Simulation summary

rutile germanium(IV) oxide, Cr-for-Ge substitution, most stable configuration of each charge state
functional: hybrid DFT (HSE06)
remark: the supercell may bias an open shell's anisotropy; not checked against measurements
rate of change of formation energy with (001) in-plane biaxial tensile strain at charge 0: 19 meV/%
strain coefficient of the formation energy for uniaxial stress along [100], tension positive, charge state q = 0: 5 meV/%

homogeneous gas-phase protolytic reaction between WO₂ClF and HF producing WO₂F₂ and HCl
functional: ωB97X-D3(BJ)
molar reaction entropy Δ_rS at T = 298 K and p = 1 bar: -3.9 J/(mol K)
vibrational zero-point term in Δ_rH: -4.2 kJ/mol